Computed values

Formula & Symmetry & Case & Theory & Result \\
\hline
LaSc$_{3}$ & No. 221 & - & r2SCAN & electronic density of states near the Fermi level (within about 0.4 eV) 1.652 states/eV per atom; enthalpy of mixing ΔH$_{mix}$ with respect to pure Fm$\bar{3}$m lanthanum and Fm$\bar{3}$m scandium 51.37 meV atom⁻¹ \\
ordered PtS$_{0.4}$Se$_{1.6}$ & No. 1 & neutral vacant sulfur site (site 2 of 2), calculated in a cell of 30 atoms & rVV10 & electronic density of states near the Fermi level (within about 0.4 eV) 0.285 states/eV per atom \\